| Compound | Symmetry | System | Functional | Remark | Result |
|---|---|---|---|---|---|
| ordered Sc0.125Al0.875N | Cm, no. 8 | Zr incorporated on the Al sublattice (Zr_Al), atomically ordered alloy, substitution at the 2a Wyckoff site, 4 neighbouring N atoms, average site–N distance 1.91 Å | r2SCAN with HSE06 band edges | this method missed its lab check | highest stable defect charge state 1 e; minimum stable charge state -1 e |
| cubic boron phosphide | - | interstitial Li atom (Li_i) | DD-RSH-CAM | a lower state may be missing; this method missed its lab check | highest stable defect charge state 1 e; minimum stable charge state 0.00 e |
| zinc-blende InAs | F-43m | Be on In's site | r2SCAN+rVV10 with HSE06 band edges | this method missed its lab check | highest stable defect charge state 0.00 e; minimum stable charge state -1 e |
| monoclinic hafnium oxide | P2_1/c, no. 14 | Si incorporated on the Hf sublattice (Si_Hf) | DD-RSH-CAM | the carriers may be the host's own; a charge may not be stable; a further charge may be stable | highest stable defect charge state 4 e |
| 2H-tungsten diselenide | - | Er incorporated on the W sublattice (Er_W) | DD-RSH-CAM | this method missed its lab check | highest stable defect charge state 0.00 e |
| cubic yttrium oxide | - | Pt incorporated on the Y sublattice (Pt_Y), 24d site, 6-fold O coordination, mean distance 2.28 Å | DD-RSH-CAM | the carriers may be the host's own; a charge may not be stable; a further charge may be stable | highest stable defect charge state 3 e |
| Al7BN8 | Cm, no. 8 | Hf incorporated on the B sublattice (Hf_B), alloy with an ordered atomic arrangement | DD-RSH-CAM | a lower state may be missing; a further charge may be stable; this method missed its lab check | highest stable defect charge state 1 e |
| aluminum antimonide (AlSb) | F-43m, no. 216 | Mo incorporated on the Al sublattice (Mo_Al) | DD-RSH-CAM | - | highest stable defect charge state 1 e |
| indium gallium zinc oxide (ZnInGaO4) | R3m, no. 160 | Ir incorporated on the Zn sublattice (Ir_Zn) | r2SCAN with HSE06 band edges | a further charge may be stable | highest stable defect charge state 3 e; minimum stable charge state 0.00 e |
| GeSi3 | P-4m2 | Pt on Ge's site, an ordered alloy | DD-RSH-CAM | this method missed its lab check | highest stable defect charge state 1 e |
| rhombohedral bismuth telluride | R-3m, no. 166 | interstitial Cu atom (Cu_i) | HSE | a lower state may be missing; this method missed its lab check | highest stable defect charge state 1 e; minimum stable charge state 0.00 e |
| 2H-tungsten disulfide | P6_3/mmc, no. 194 | Sc incorporated on the W sublattice (Sc_W) | DD-RSH-CAM | this method missed its lab check | highest stable defect charge state 0.00 e; minimum stable charge state -2 e |